Simulation summary

| formula | case | method | remark | nuclear quadrupole coupling constant C_Q of ¹⁷O [MHz] |
|---|---|---|---|---|
| amorphous phase of In-Ga-Zn-O with 1:3:2 cation stoichiometry | O atom (bonded to 1 Ga and 3 Zn at 1.88 to 2.23 Å), melt-quench model no. 6, without defects | HSE06 on r2SCAN geometries | such values missed their lab check; a learned potential made the glass | 3.75 |
| amorphous In-Ga-Zn oxide (In:Ga:Zn = 1:4:1) | O atom (bonded to 1 In, 1 Ga and 1 Zn; 3.35 Å from the defect) at interstitial H (charge -1; as a hydroxyl; nearest metals Ga at 2.4 Å, Ga at 2.4 Å, Ga at 2.5 Å, In at 2.6 Å and Ga at 2.8 Å) | HSE06 on r2SCAN geometries | such values missed their lab check; a learned potential made the glass; metals trap two of the electrons, and in HSE06 such forms are almost never as stable as charge +1; includes a lasting rearrangement of the glass | 3.42 |